- GaN (space group P63mc, no. 186), interstitial magnesium at an a-type threading edge dislocation (TED), Burgers vector 1/3⟨11-20⟩, line along [0001], glide plane (1-100), core structure: 8 ring, one defect per 10.4 Å of line: r²SCAN distance from Mg to its nearest atom (at the core, charge +1) 2.02 Å, Löwdin charge of Mg (at the core, charge +1) 1.61 e, Hirshfeld moment of Mg (at the core, charge +1) 0.11 μB, distance of its best site from the core's centre (charge +1) 1.4 Å, excess Voronoi volume of its best site in the clean core (charge +1) 11.1 %